First-principles data

the aqueous cleavage of the Si-Si bond of Si(OH)3-SiH2PH2 (a cluster model of phosphorus-doped silicon) by F⁻, 3 further explicit waters, etchant at 1 mol/L, associative path by ωB97M-V/SMD//B3LYP-D4 (remark: this method missed its lab check) => Gibbs free energy barrier at 25 °C (largest rise from the reactants or any preceding minimum) 40.4 kJ mol⁻¹, log₁₀(k_TST/s⁻¹) per bond (25 °C, [etchant] = 1 M) 5.7, log10 k_Eyring (second order, per bond, k in L mol⁻¹ s⁻¹, dilute limit, 25 °C) 5.7
interstitially incorporated H in amorphous In–Ga–Sn–Zn–O (atomic ratio In:Ga:Sn:Zn = 2:1:1:2), sample #2 (145 atoms), Fermi level at the CBM, relative to ½H₂ by r2SCAN (remark: a learned potential made the glass; the activation energy is too high, to judge by measurements on In-Ga-Zn oxides) => sum of the lowest formation energy and the long-range migration barrier, charge +1 0.02 eV
amorphous Si3N4 with 4.3 NH2 and 4.3 NH per nm², reaction N-H* + InMe3 → N-InMe2* + CH4 (first ligand exchange), 1.16 nm² surface cell by rev-vdW-DF2//r²SCAN+rVV10 (remark: r2SCAN+rVV10 missed its lab check on barriers; its edge-sharing tetrahedra may be unusually reactive; one patch of a glass that a learned potential made) => Ea (from the adsorbed state) 1.09 eV, energy of the transition state with respect to the infinitely separated reactants -0.01 eV, reverse barrier height measured from the adsorbed product state 1.61 eV, overall barrier for reaction and desorption, taken as the largest uphill energy difference from any earlier to any later state 1.09 eV
Si-H bond oxidation by H₂O₂ in aqueous solution (Si cluster model Si(SiH₃)₃-H), multistep oxidation in 1 M etchant with 2 extra explicit solvent waters by r²SCAN-D4/SMD//B3LYP-D4 (remark: this method missed its lab check; the change with temperature is unreliable) => log₁₀(k_TST/s⁻¹) per bond (80 °C, [etchant] = 1 M) -6.1
aqueous [Y(C6H4O2)(OH)(H2O)5], dodecahedral, singlet, ligand bound by 2 phenolic O; ligand, in any protonation state: catecholate by B3LYP-D4/C-PCM with no outer waters => shortest bond length from Y to the ligand's phenolic O 2.250 Å, longest bond length from Y to the ligand's phenolic O 2.271 Å, length of the Y–O(H) bond 2.245 angstrom, min. Y–water bond length 2.476 angstrom, longest Y–water bond distance 2.637 angstrom
Ru diffusion in bulk Rh by r2SCAN (remark: this method missed its lab check; not relaxed in its magnetic state) => diffusion activation energy Q, including any defect formation 3.91 eV
cubic Au [#225], free-standing (111) nanofilm (thickness 1.19 nm), 5 atomic layers thick, top surface covered by an ordered nitrogen overlayer at 6.8 atoms nm⁻² by RPBE on rescaled r²SCAN geometries (remark: this method missed its lab check on elements' work functions) => work function Φ averaged over both faces 5.45 eV
diamond cubic Si, Bi_Si-Bi_Si complex, total spin moment of 0 μB in the +2 charge state and 1 μB in the +1 charge state by HISS (remark: one charge is never the lowest (negative U); the pair isn't bound at some charges; such values missed their lab check) => photon energy of vertical emission on electron capture at charge +2, if radiative 0.33 eV, vertical photoionization energy for electron emission from charge state +1 0.35 eV, vertical photoluminescence energy for hole capture at charge +1 1.06 eV, vertical hole photoionization energy of the defect in charge state +2 1.09 eV
cubic AlAs, Hᵢ-Si_Al complex, charge state 0, C_3v symmetry by r2SCAN => d(H–Si) at the defect (64-atom host supercell, 1 k-point) 1.538 angstrom, total magnetic moment (spin contribution) 0 μ_B
wurtzite AlN, Zr_Al, charge -1, spin 1, about C3v symmetry, nucleus: Al with 4 N at 1.86 to 1.93 Å, 2.84 Å from the atom with the most spin, mean of 3 alike by HSE06 (remark: the isotropic part lacks core polarization) => ²⁷Al principal hyperfine constant Aii (smallest in magnitude) 0.12 MHz, ²⁷Al principal hyperfine constant Aii (middle in magnitude) 1.45 MHz, principal ²⁷Al hyperfine coupling of largest magnitude 3.06 MHz
Al(CH₃)₂Cl(ads) → Al(CH₃)₂(ads) + Cl(ads) on Al₃Ti(110) (Al termination, I precoverage 6.4 nm⁻²), 1.4 nm² surface supercell by optB88-vdW//rev-vdW-DF2 (remark: the same calculation in rev-vdW-DF2 missed its lab check on clean surfaces' barriers; the layer has a lower arrangement that the search missed; the saddle has no imaginary mode on a rigid slab; the surface itself rearranges; counts from the reactant's rearranged layer; the top may be too high, as its layer is in a higher form than the reactant's; it binds differently on the clean surface; the clean surface's value is doubtful) => ΔETS relative to the clean surface (gas-phase reference for both) 1.22 eV
gas-phase ion-pair formation e⁻ + Nb(SiMe3)Cl4 → NbCl4⁻ + SiMe3⁺ + e⁻ by B2GP-PLYP-D3(BJ)//ωB97X-D3(BJ) (remark: not checked against measurements) => minimum energy thermochemically required for the reaction at 0 K 5.46 eV